Relaxed structures from a DFT study of the reaction O-Sn(iPr)(NMe2)2* + NH3 → O-Sn(iPr)(NH2)(NMe2)* + HNMe2 (co-reactant's ligand exchange; following O-H* + Sn(iPr)(NMe2)3 → O-Sn(iPr)(NMe2)2* + HNMe2; the grafted Sn is bonded to one O of the surface) on α-cristobalite SiO2(101) with 4.9 single silanols per nm²

They can include metastable forms, forms that only their symmetry keeps from distorting, and reference structures, such as a clean host or a free molecule. Many lattices were held, and may come from another functional. Learned potentials proposed many of the starting structures, and made any amorphous part.

A slab (5 C, 30 H, 2 N, 64 O, 32 Si and 1 Sn atoms), relaxed in r2SCAN+rVV10 with the first 40 atoms held:
134
Lattice="12.8567 0 0 -2.0524 12.6918 0 0 0 27.5" pbc="T T F"
H 7.08 2.814 6
H 3.353 5.987 6
H -0.375 9.16 6
H 8.755 12.333 6
H 1.73 0.184 6.474
H 10.859 3.357 6.474
H 7.132 6.53 6.474
H 3.405 9.703 6.474
O 5.86 1.102 7.332
O 2.133 4.275 7.332
O 11.262 7.448 7.332
O 7.535 10.621 7.332
Si 6.589 2.542 7.355
Si 2.862 5.715 7.355
Si -0.866 8.888 7.355
Si 8.264 12.061 7.355
Si 2.254 0.295 7.843
O 9.267 0.518 7.773
Si 11.383 3.467 7.843
O 5.539 3.691 7.773
Si 7.656 6.64 7.843
O 1.812 6.864 7.773
Si 3.929 9.813 7.843
O 10.941 10.037 7.773
O 0 2.816 7.898
O 9.129 5.989 7.898
O 5.402 9.162 7.898
O 1.675 12.335 7.898
Si 5.232 0.017 8.345
O 2.383 1.84 8.29
Si 1.505 3.19 8.345
O 11.512 5.013 8.29
Si 10.634 6.363 8.345
O 7.785 8.186 8.29
Si 6.907 9.536 8.345
O 4.058 11.358 8.29
O 7.806 2.577 8.414
O 4.078 5.75 8.414
O 0.351 8.923 8.414
O 9.481 12.096 8.414
Si 9.109 1.722 8.847
Si 10.776 11.239 8.849
O 10.409 2.68 8.863
Si 5.377 4.891 8.852
O 6.679 5.848 8.866
Si 1.65 8.067 8.857
O 2.957 9.017 8.868
O -0.772 12.188 8.869
O 5.278 0.616 9.842
O 1.55 3.831 9.823
O 10.677 7.011 9.819
O 6.889 10.154 9.841
O 8.946 1.153 10.345
O 5.179 4.295 10.342
O 10.519 10.678 10.341
O 1.44 7.51 10.362
O 0.146 2.094 11.203
O 9.166 5.348 11.177
Si 9.985 6.744 11.244
Si 4.626 0.35 11.292
Si 0.887 3.534 11.255
O 5.454 8.529 11.328
Si 6.255 9.944 11.313
O 1.777 11.63 11.269
O 3.59 1.565 11.585
O -0.172 4.706 11.593
O 8.98 7.954 11.589
O 5.277 11.164 11.696
Si 9.426 1.396 11.872
Si 5.659 4.498 11.876
Si 1.901 7.673 11.908
Si 11.052 10.835 11.859
O -0.341 10.177 11.975
O 10.893 0.768 12.133
O 7.139 3.9 12.115
O 3.374 7.05 12.124
O 9.566 2.97 12.227
O 5.762 6.067 12.244
Si 8.679 4.313 12.332
O -1.66 12.386 12.302
O 5.753 0.385 12.446
Si 12.448 1.096 12.363
O 2.041 3.558 12.392
O 11.134 6.705 12.383
Si 4.915 7.433 12.394
O 2.01 9.22 12.366
O 7.446 9.926 12.409
Si 1.168 10.61 12.38
Si 3.365 2.684 12.729
Si -0.403 5.835 12.73
O 8.355 0.677 12.819
O 4.622 3.698 12.831
O 0.863 6.832 12.827
Si 8.758 9.056 12.756
O 10.029 10.055 12.844
Si 5.081 12.306 12.852
O -0.165 1.828 13.809
O 8.894 5.036 13.785
O 1.246 11.337 13.816
O 5.058 8.01 13.914
H 0.76 1.84 14.102
O 3.033 1.921 14.139
H 9.796 4.983 14.134
O -0.74 5.093 14.147
H 3.291 0.987 14.15
H -0.485 4.162 14.21
H 8.654 7.355 14.2
H 5.945 8.274 14.192
O 8.471 8.304 14.173
O 5.061 11.747 14.343
H 4.413 11.089 14.728
H 11.417 8.048 14.901
H -1.368 9.802 15.002
H 3.671 9.112 15.096
H -0.652 12.684 15.422
N 0.417 8.806 15.522
C -1.033 8.883 15.489
H 0.549 6.719 15.641
N 3.473 9.982 15.591
Sn 1.5 10.504 15.624
C 0.899 7.606 16.183
H 1.992 7.579 16.19
H 3.711 0.315 16.444
H 11.363 8.832 16.49
H 3.901 9.915 16.509
C -0.463 12.612 16.497
C 0.98 12.229 16.815
H 1.351 0.894 16.941
H -1.169 11.883 16.907
H 0.544 7.518 17.225
C 1.213 12.014 18.305
H 2.256 11.779 18.537
H 0.588 11.204 18.695
H 3 0.229 18.862
